Computed values

| Formula | Case | Theory | Remark | Result |
|---|---|---|---|---|
| bare NiSi(010), in the setting Pnma, whose b is the shortest axis | Cl atom (in Cl3OW; bonded to W) of reacted WOCl4 (split into Cl3OW (on Ni and Si) and Cl (on Si)), coverage 0.89 per nm² | RPBE ΔSCF on r2SCAN+rVV10 geometries | not checked against measurements; the thin slab distorts; the surface is metastable, as it has a lower form; other products may be lower | ΔBE(Cl 2p3/2) vs. Cl bonded to W in WOCl4(g) (adsorbate-free surface work function Φ added) -2.83 eV |
| isolated slab with 8 metal-atom layers built from bulk ferroelectric Pca21 ZrO2 in the (110) orientation | bare slab, in-plane cell relaxed, areas taken before relaxation, polar axis [001] | LDA on r2SCAN+rVV10 geometries | not checked against measurements | γ_surf (mean of both faces) 1.7 J/m²; E_rel (reference: bulk monoclinic P21/c) 539.1 meV per cation; total energy of the corresponding bulk phase relative to the bulk m-phase (P21/c) 40.1 meV per cation; absolute vacuum-level difference between the two surfaces 0.00 eV |